Crystal, Space group, Functional, Result, lab value
OsP2, Cmce, rev-vdW-DF2, formation energy from the elements -0.17 eV/atom, OsP2 (Pnnm): formation enthalpy = -31.5 kcal/mol (298 K)
cubic NaBaCdBi, F-43m, HSE06, computed energy gap 0.60 eV, -